crystal; symmetry; system; measured; theory; result
Lu6Ge4O17; P2/c; neutral lutetium vacancy (V_Lu), in the lutetium-rich limit; -; DFT (r2SCAN); formation energy 13.87 eV
Sc4ZnGa3; R-3m; -; -; DFT (r2SCAN); volume 18.6 Å³/atom
Mg3SeS2; Cmc21; -; -; hybrid DFT (HSE06); calculated band gap 4.15 eV
LiCaAlF6; P-31c; -; optical gap = 10.7 eV (optical absorption edge); DD-RSH-CAM; calculated band gap 14.85 eV
BaSrAuGe3; Fmmm; neutral gold vacancy (V_Au), in the gold-rich limit; -; DFT (r2SCAN); formation energy 1.40 eV
C4O2S4; P21/c; -; -; an optimally tuned hybrid; calculated band gap 4.81 eV
Ho5CoBi2; Pnma; -; -; r²SCAN+rVV10; "elongation of the equilibrium shape 1.04; flatness of the equilibrium shape 1.11; share of the equilibrium shape on its main form of face 18 %; mean surface energy of the equilibrium shape 1.10 J/m²; formation energy of a 5 nm particle -0.423 eV per atom; sphericity of the equilibrium shape 0.95"
Ba2InBi3; Pnma; -; -; DFT (r2SCAN); "density 7.41 g/cm³; energy above competing phases 28 meV/atom; cohesive energy 3.01 eV/atom; states at Fermi level 0.24 per eV per atom"
RuRh4; I4/m; -; -; DFT (r2SCAN); bulk modulus 294 GPa
CuHg2InSe4; Pmn21; -; -; DFT (r2SCAN); formation energy -0.41 eV/atom
CaAl2As2O7; R32; -; -; G0W0@r²SCAN (with r²SCAN's spin-orbit coupling added); "calculated least direct gap by G0W0 with spin-orbit coupling 7.09 eV; calculated excess of the least direct gap over the band gap by G0W0 with spin-orbit coupling 0.07 eV"
Cd7Be8SnO16; I-4; -; -; r²SCANh; formation energy -1.97 eV/atom